Computed values

* amorphous In-Ga-Zn oxide (In:Ga:Zn = 4:1:1), O atom (bonded to 2 In and 1 Ga; 2.72 Å from the defect) at interstitial H (charge -1; as H on metal; nearest metals Zn at 1.6 Å, In at 2.4 Å, Ga at 2.9 Å, In at 3.0 Å and In at 3.0 Å): LAK on r²SCAN geometries (remark: such values missed their lab check; a learned potential made the glass; usually not the lowest form at this charge) quadrupole coupling C_Q of ¹⁷O 2.91 MHz
* excess La atom in non-crystalline La2Si2O7, cell average, taking the minimum-energy configuration from each cell: r²SCAN+rVV10 on r²SCAN geometries (remark: not checked against measurements; a learned potential made the glass) transition level above valence band (+3/+1) 3.71 eV
* W vacancy near the interface of a-Al2O3 on single-layer WSe2, 3.2 Å into monolayer WSe2 from interface 2, site bonded to 6 Se: r²SCAN+rVV10 (remark: one site in one model; includes a wider rearrangement of the stack; the carrier is trapped on other atoms nearby; not converged with the cell's size; a broken-symmetry spin state; the same calculation in HSE06 missed its lab check) transition level above valence band of monolayer WSe2 (-1/-3) 0.95 eV
* H-terminated In0.5Ga0.5P(001) with 2×2 periodicity, band of the antisymmetric C-H stretch of CH3 bonded to Zn (2 modes per cell) at the reacting site after the step Zn(CH3)2(g) + H* → ZnCH3* + CH4(g) (at a surface P atom; with one H on each dimer), cell area 1.3 nm²: r²SCAN+rVV10 (remark: the product may have lower forms) mean length of the stretching bonds 1.092 Å, Cartesian force constant between the bond's two atoms (along the bond) 30.5 eV/Å²
* amorphous In-Zn-O with In:Zn = 1:1, Zn atom (neighbours O at 1.92, 1.94 and 1.95 Å; H at 1.65 Å; nearest metal In at 2.90 Å; 1.65 Å from the defect) at an O vacancy holding one H (charge +1; as H on metal; the missing O was bonded to 3 In and 1 Zn; nearest metals Zn at 1.8 Å, In at 2.2 Å, In at 2.3 Å, In at 2.8 Å and In at 2.9 Å): r²SCAN ΔSCF (remark: not checked against measurements; a learned potential made the glass; without the cell's charged background, about 0.2 eV higher per unit of positive charge) core-level Zn 2p binding-energy shift (relative to its element's mean in the defect-free film) 0.50 eV
* InAl3As4 (space group P-43m), Mg interstitial defect (Mg_i), ordered alloy: r²SCAN with HSE06 band edges (remark: a lower state may be missing; the guest may have taken a host atom's site) transition level above valence band (+2/0) 1.66 eV, transition level below conduction band (+2/0) 0.49 eV
* Al(N(CH3)2)Cp adsorbed on Al-terminated NiAl(100): rev-vdW-DF2 (remark: an adsorbate's ring lies on the surface, and has nearly left its metal) net Bader charge on the adsorbate -3.06 e, work function change on adsorption (one adsorbate per 1.0 nm²) -0.50 eV, highest harmonic wavenumber of the adsorbate 3034 cm-1
* amorphous In-Ga-Zn-O (In:Ga:Zn = 10:1:1), In atom (bonded to 6 O; 2.45 Å from the defect) at an O vacancy (charge +2; the missing O was bonded to 2 In and 1 Ga; nearest metals Ga at 2.1 Å, In at 2.4 Å, In at 2.4 Å, Zn at 2.9 Å and In at 3.5 Å): LAK on r²SCAN geometries (remark: such values missed their lab check, which had only other elements; a learned potential made the glass) quadrupole coupling C_Q of ¹¹⁵In 100 MHz